* K$_2$AgAs in Cmcm, #63: r2SCAN+rVV10 shifted to the HSE06 gap refractive index at 589 nm (along a) 2.67, refractive index at 589 nm (along b) 3.34, refractive index at 589 nm (along c) 3.60
* Rb$_4$LuSbCl$_{12}$ in P4/mmm, #123: r2SCAN+rVV10 shifted to the HSE06 gap refractive index at 589 nm (across c) 1.83, refractive index at 589 nm (along c) 1.87
* Pd$_2$Te$_3$ in Pmmn, #59: r2SCAN+rVV10 shifted to the HSE06 gap refractive index at 589 nm (along a) 4.16, refractive index at 589 nm (along b) 4.70, refractive index at 589 nm (along c) 3.71
* double perovskite Gd$_2$ZnTiO$_6$: r2SCAN shifted to the HSE06 gap refractive index at 589 nm (at 16° from c) 2.17, refractive index at 589 nm (at 18° from a) 2.21, refractive index at 589 nm (along b) 2.22
* LaCu2O4 in I41/a: r2SCAN shifted to the HSE06 gap refractive index at 589 nm (across c) 2.57, refractive index at 589 nm (along c) 3.53
* Mg2CrNb2O8 in C2/c: r2SCAN+U shifted to the HSE06 gap refractive index at 589 nm (at 28° from c) 2.34, refractive index at 589 nm (at 28° from a) 2.83, refractive index at 589 nm (along b) 3.51
* C$_4$H$_5$N$_3$ in Cmc2$_1$, #36: r2SCAN+rVV10 shifted to the HSE06 gap refractive index at 589 nm (along a) 1.59, refractive index at 589 nm (along b) 1.74, refractive index at 589 nm (along c) 1.70
* AlAmTeO$_6$ in P-31c, #163: r2SCAN shifted to the HSE06 gap refractive index at 589 nm (across c) 1.88, refractive index at 589 nm (along c) 1.89
* Nb$_3$SI$_3$Br$_4$ in P3m1, #156: r2SCAN+rVV10 shifted to the HSE06 gap refractive index at 589 nm (across c) 2.64, refractive index at 589 nm (along c) 2.99
* ordered LiHf$_{0.5}$Ti$_{0.5}$PtGa in P-4m2, #115: r2SCAN shifted to the HSE06 gap refractive index at 589 nm (across c) 5.58, refractive index at 589 nm (along c) 5.34
* Rh2(SeO3)3 in P63/m: r2SCAN shifted to the HSE06 gap refractive index at 589 nm (across c) 2.19, refractive index at 589 nm (along c) 2.50
* Ba$_2$ZnBi$_2$ in Ibam, #72: r2SCAN+rVV10 shifted to the HSE06 gap refractive index at 589 nm (along a) 4.29, refractive index at 589 nm (along b) 4.13, refractive index at 589 nm (along c) 3.70
* BaBi$_2$S$_4$ in Cmcm, #63: r2SCAN+rVV10 shifted to the HSE06 gap refractive index at 589 nm (along a) 4.17, refractive index at 589 nm (along b) 3.55, refractive index at 589 nm (along c) 3.53
* 6H-PbI2 in P3m1: r2SCAN shifted to the HSE06 gap + SOC refractive index at 589 nm (across c) 3.08, refractive index at 589 nm (along c) 2.82 [experiment: PbI2 (P-3m1): refractive index = 2.8 (at 589 nm, in the basal plane), refractive index = 2.13 (at 589 nm, along c)]
* C20H14BN in P21: r2SCAN+rVV10 shifted to the HSE06 gap refractive index at 589 nm (at 22° from a) 1.70, refractive index at 589 nm (along b) 2.08, refractive index at 589 nm (at 26° from c) 2.73
* BaSr2O3 in P-3m1: r2SCAN shifted to the HSE06 gap refractive index at 589 nm (across c) 1.90, refractive index at 589 nm (along c) 1.91
* RbBaCuCl$_4$ in P2$_1$/m, #11: r2SCAN+rVV10 shifted to the HSE06 gap refractive index at 589 nm (along b) 1.73, refractive index at 589 nm (at 36° from c) 1.76, refractive index at 589 nm (at 16° from a) 1.77
* RaCaOsO$_6$ in P312, #149: r2SCAN shifted to the HSE06 gap refractive index at 589 nm (across c) 2.49, refractive index at 589 nm (along c) 2.48
* Ca$_3$Al$_2$P$_4$ in C2/c, #15: r2SCAN shifted to the HSE06 gap refractive index at 589 nm (at 39° from c) 2.97, refractive index at 589 nm (at 38° from a) 3.10, refractive index at 589 nm (along b) 3.15
* YAgO2 in R-3m: r2SCAN shifted to the HSE06 gap refractive index at 589 nm (across c) 2.19, refractive index at 589 nm (along c) 2.10
* Si(NH$_2$)$_2$F$_2$ in C2/m, #12: r2SCAN+rVV10 shifted to the HSE06 gap refractive index at 589 nm (at 40° from c) 1.56, refractive index at 589 nm (at 24° from a) 1.58, refractive index at 589 nm (along b) 1.59
* CsRbTe$_5$ in Cm, #8: r2SCAN+rVV10 shifted to the HSE06 gap refractive index at 589 nm (nearly perpendicular to the bc plane) 2.09, refractive index at 589 nm (along b) 4.50, refractive index at 589 nm (at 8° from c) 4.83
* Ti$_2$Fe$_3$As$_2$ in R3m, #160: r2SCAN shifted to the HSE06 gap refractive index at 589 nm (across c) 6.99, refractive index at 589 nm (along c) 6.77
* CuCmOTe in P4/nmm: r2SCAN shifted to the HSE06 gap refractive index at 589 nm (across c) 3.16, refractive index at 589 nm (along c) 3.08